Calculated properties

| Crystal | Symmetry | System | Functional | Result | observed |
|---|---|---|---|---|---|
| TaTe3Se | Ama2, orthorhombic | - | SevenNet-l3i5 (machine-learned potential) | shear modulus (Hill average) 9.73 GPa; Young's modulus (Hill average) 25.41 GPa; Poisson's ratio (Hill average) 0.306; longitudinal speed of sound in a polycrystal 2.194 km/s; transverse speed of sound in a polycrystal 1.160 km/s; elastic Debye temperature 124.9 K | - |
| La2VAlO6 | P4/mmm, tetragonal | - | MACE-MPA-0 (machine-learned potential) | shear modulus (Hill average) 86.07 GPa; Young's modulus (Hill average) 223.4 GPa; elastic constant C11 306.5 GPa; elastic constant C12 120.9 GPa; elastic constant C13 127.4 GPa; elastic constant C33 294.4 GPa | - |
| Au6Cu5 | Immm, orthorhombic | - | MACE-MPA-0 (machine-learned potential) | shear modulus (Hill average) 27.08 GPa; Young's modulus (Hill average) 75.48 GPa; Poisson's ratio (Hill average) 0.394; longitudinal speed of sound in a polycrystal 3.292 km/s; transverse speed of sound in a polycrystal 1.380 km/s; elastic Debye temperature 184.7 K | - |
| CoPdNi6 | P-6m2, hexagonal | - | PET-OMat-S (machine-learned potential) | shear modulus (Hill average) 73.25 GPa; Young's modulus (Hill average) 195.2 GPa; elastic constant C11 308.4 GPa; elastic constant C12 146.2 GPa; elastic constant C13 125.8 GPa; elastic constant C33 336.3 GPa | - |
| rock-salt gallium(III) arsenide | Fm-3m, cubic | on the lattice of GaP | PET-MAD-S 1.6 (machine-learned potential) | shear modulus (Hill average) 52.82 GPa; Young's modulus (Hill average) 141.5 GPa; elastic constant C11 295.8 GPa; elastic constant C12 72.00 GPa; elastic constant C44 30.26 GPa; Poisson's ratio (Hill average) 0.339 | unstrained GaAs (F-43m): shear modulus = 46.6 GPa; unstrained GaAs (sphalerite, F-43m): Poisson's ratio = 0.29; unstrained GaAs (zincblende, F-43m): Young's modulus = 120 GPa |
| LiTaO2 | R3m | - | SevenNet-l3i5 (machine-learned potential) | shear modulus (Hill average) 42.23 GPa; Young's modulus (Hill average) 117.7 GPa; elastic constant C11 400.5 GPa; elastic constant C12 179.4 GPa; elastic constant C13 85.99 GPa; elastic constant C33 247.1 GPa | - |
| Ca2PbCl6 | P-31m, trigonal | - | rev-vdW-DF2 | shear modulus (Hill average) 8.85 GPa; Young's modulus (Hill average) 22.77 GPa; elastic constant C11 45.99 GPa; elastic constant C12 13.66 GPa; elastic constant C13 9.88 GPa | - |
| MgSiAsP | C2, monoclinic | C2 order | SevenNet-0 (machine-learned potential) | shear modulus (Hill average) 21.89 GPa; Young's modulus (Hill average) 58.98 GPa; highest zone-centre vibration of the computed cell 428.6 cm⁻¹; energy relative to the I212121 order 3.013 meV/atom; Poisson's ratio (Hill average) 0.347; longitudinal speed of sound in a polycrystal 5.673 km/s | - |